| crystal | system | functional | remark | reaction energy ΔE of the surface conversion [eV] |
|---|---|---|---|---|
| clean h-La₂O₃(0001) | reaction La* + BF3(g) → [1 B in La's place]* + LaF3(g) at a top La atom (originally bonded to 6 O), 1.20 nm² cell | RPBE//r2SCAN+rVV10 | not checked against measurements | 0.59 |
| clean Cr₂O₃(01-12) | reaction Cr* + ZrCl4(g) → [1 Zr in Cr's place, with 1 Cl adsorbed]* + CrCl3(g) at a top Cr atom (originally bonded to 5 O), 1.32 nm² cell | HSE06-D3(BJ)//r2SCAN+rVV10 | not checked against measurements | -0.55 |